DFT results

Compound; Symmetry; System; Method; Total magnetization of the cell [μB]; Maximum site-projected spin moment [μB]
cubic Cs2AgIrCl6; Fm-3m, cubic; neutral vacant Cs site (Va_Cs), supercell of 30 atoms; GGA-PBEsol; 1; 0.241